Simulation summary

compound  case  functional  remark  initial-state Zn 1s binding-energy shift (relative to its element's mean in the defect-free film) [eV]  initial-state Zn 1s binding-energy shift (relative to the same atom without the defect) [eV]
amorphous In-Zn-O with In:Zn = 1:1  Zn atom (bonded to 4 O; 3.54 Å from the defect) at an O vacancy holding one H (charge +1; as H on metal; the missing O was bonded to 1 In and 3 Zn; nearest metals Zn at 2.0 Å, In at 2.2 Å, Zn at 2.3 Å, In at 3.0 Å and Zn at 3.1 Å)  r2SCAN  not checked against measurements; a learned potential made the glass; includes a lasting rearrangement of the glass; without the cell's charged background, about 0.2 eV higher per unit of positive charge; with the core hole its sign may differ  -0.41  0.01
amorphous Ga-Zn-O with Ga:Zn = 1:2  Zn atom (bonded to 4 O; 2.95 Å from the defect) at an O vacancy (charge +2; the missing O was bonded to 1 Ga and 2 Zn; nearest metals Zn at 2.1 Å, Zn at 2.1 Å, Ga at 2.5 Å, Zn at 2.9 Å and Zn at 3.3 Å)  r2SCAN  not checked against measurements; a learned potential made the glass; includes a lasting rearrangement of the glass; without the cell's charged background, about 0.2 eV higher per unit of positive charge; with the core hole its sign may differ  0.08  0.16